Computed values

TaTiSi2, thin (100)-oriented layer, thickness ≈ 7 Å, indices referred to the ordered cell, Nb substituted for the outermost Ti by SCAN -> near-Fermi-level density of states (DOS, window half-width ≈ 0.2 eV) 0.677 states/eV per atom
MgRuN2 (#160) by r2SCAN+rVV10 (remark: doubtful) -> near-Fermi-level density of states (DOS, window half-width ≈ 0.2 eV) 0.449 states/eV per atom
ScPdZnAl(110) (#216), 6.8 Å thick layer by DFT-PBEsol -> near-Fermi-level density of states (DOS, window half-width ≈ 0.2 eV) 0.641 states/eV per atom
V2CN(110) (#123), 4.1 Å thick layer by DFT-PBE -> near-Fermi-level density of states (DOS, window half-width ≈ 0.2 eV) 1.033 states/eV per atom
Co6Pd (C2/m) by DFT-PBE -> near-Fermi-level density of states (DOS, window half-width ≈ 0.2 eV) 1.105 states/eV per atom, spin polarization near the Fermi level -73.89 %, largest atomic spin magnetic moment 1.853 μB
MgAlB4(100) (#71), 9.1 Å thick layer by DFT (LDA) -> near-Fermi-level density of states (DOS, window half-width ≈ 0.2 eV) 0.188 states/eV per atom
Ni2Au(100) (#12), 13.1 Å thick layer by DFT-PBE -> near-Fermi-level density of states (DOS, window half-width ≈ 0.2 eV) 1.550 states/eV per atom, spin polarization near the Fermi level -76.42 %, largest atomic spin magnetic moment 0.750 μB
Th2Al, thin (101)-oriented layer, thickness of about 9 Å, with substitution of the outermost Al by Ga by DFT-PBEsol -> near-Fermi-level density of states (DOS, window half-width ≈ 0.2 eV) 1.188 states/eV per atom
La2Sb(100) (#139), 9.3 Å thick layer by DFT-PBE -> near-Fermi-level density of states (DOS, window half-width ≈ 0.2 eV) 1.416 states/eV per atom
W3Mo2(110) (#139), 6.7 Å thick layer by DFT-PBEsol (remark: doubtful) -> near-Fermi-level density of states (DOS, window half-width ≈ 0.2 eV) 0.999 states/eV per atom
CoPt, thin (11-20)-oriented layer, t_film ≈ 8 Å, surface ∥ parent {110}_cubic, outermost Co → Ni by DFT (LDA) -> near-Fermi-level density of states (DOS, window half-width ≈ 0.2 eV) 1.437 states/eV per atom, spin polarization near the Fermi level -57.88 %, largest atomic spin magnetic moment 1.867 μB
CrB-type YGe by DFT-PBEsol -> near-Fermi-level density of states (DOS, window half-width ≈ 0.2 eV) 0.489 states/eV per atom, mean Fermi velocity ⟨vF⟩ 4.701 10⁵ m/s
MgAg3, thin (100)-oriented layer, thickness of about 8 Å, with substitution of the outermost Mg by Ca by DFT (LDA) (remark: doubtful) -> near-Fermi-level density of states (DOS, window half-width ≈ 0.2 eV) 0.399 states/eV per atom
L10 PdAu(110) (#123), 8.0 Å thick layer by DFT-r2SCAN (remark: doubtful) -> near-Fermi-level density of states (DOS, window half-width ≈ 0.2 eV) 0.869 states/eV per atom
bcc strontium(001), 7.0 Å thick layer by DFT (LDA) -> near-Fermi-level density of states (DOS, window half-width ≈ 0.2 eV) 1.573 states/eV per atom
NbMoN2(11-20) (#187), 8.9 Å thick layer by AM05 -> near-Fermi-level density of states (DOS, window half-width ≈ 0.2 eV) 0.436 states/eV per atom